Within transition-state theory on r2SCAN+rVV10, the reaction O-H* + Hf(NEtMe)4 → O-Hf(NEtMe)3* + HNEtMe (Hf(NEtMe)4 = tetrakis(ethylmethylamido)hafnium) at a full inhibitor layer of ethanol (bound by EtOH + OH* → C2H5O* + H2O; 5.9 per nm²), less one molecule per cell, on amorphous HfO2 with 6.7 OH/nm² (1.19 nm² cell, gas at 10 Pa) (remark: not checked against measurements; crowded by its periodic images; one patch of a glass that a learned potential made; with estimated vibrations) is found to have a log10 of the net rate per site in s⁻¹ at 150 °C, ignoring competing reactions of -21.9, a log10 of the net rate per site in s⁻¹ at 250 °C, ignoring competing reactions of -19.1 and a log10 of the net rate per site in s⁻¹ at 350 °C, ignoring competing reactions of -17.2.
The reaction [C4H9S]* + Hf(NMe2)4 → NMe2* + [C4H9S]Hf(NMe2)3 (Hf(NMe2)4 = tetrakis(dimethylamido)hafnium) at a full inhibitor layer of butanethiol (bound by BuSH → C4H9S* + ½ H2; 5.3 per nm²), less one molecule per cell, on (110)-oriented W with a (2×1) superstructure of O in threefold hollows (one O per two surface W atoms) (1.70 nm² cell, gas at 10 Pa) was studied in transition-state theory on rev-vdW-DF2//r2SCAN+rVV10 (remark: not checked against measurements; from a constrained structure, not a true saddle; the final products' energy is unknown; the reference layer relaxed to a lower form; with estimated vibrations), where its log10 of the net rate per site in s⁻¹ at 150 °C, ignoring competing reactions equals -42.7, its log10 of the net rate per site in s⁻¹ at 250 °C, ignoring competing reactions equals -35.9 and its log10 of the net rate per site in s⁻¹ at 350 °C, ignoring competing reactions equals -31.2.